At the LDA level, TaWMo (Fmm2, No. 42) ((001)-plane biaxial strain: -1.6%) shows a volume of 15.6 Å³/atom.

At the GGA-PBEsol level, ZrTiSiGe (Pmmm, No. 47) (+3% uniaxial deformation along [001]) shows a volume of 16.7 Å³/atom.